First-principles data

Calculations on the ordered Cd0.25Zn0.75Te(11-20) surface (space group No. 160) (10.9 Å thick film) with HISS yield a computed band gap of 2.7 eV.
Calculations on Ga substituting for Ti in TiRh3 (space group Pm-3m) (1 in 8) with HSE06 yield a D(E) averaged from about 0.4 eV below to about 0.4 eV above EF of 0.571 states/eV per atom.